DFT-r2SCAN run on AuNb (P4/mmm) finished: bulk modulus = 192 GPa